Simulation summary

| crystal | space group | case | method | remark | change in defect formation energy at -1.5% volumetric strain under hydrostatic deformation [meV] | change in defect formation energy at +1.5% volumetric strain under hydrostatic deformation [meV] | formation energy relative to the unstrained crystal at -2% biaxial strain in the (110) plane [meV] | formation energy relative to the unstrained crystal at +2% biaxial strain in the (110) plane [meV] | formation energy relative to the unstrained crystal at -1% strain under [100] uniaxial stress [meV] | formation energy relative to the unstrained crystal at +1% strain under [100] uniaxial stress [meV] |
|---|---|---|---|---|---|---|---|---|---|---|
| Ta | Im-3m | Sn on Ta's site | GGA-PBEsol | this method missed its lab check | 58 | -59 | 65 | -77 | 8 | -12 |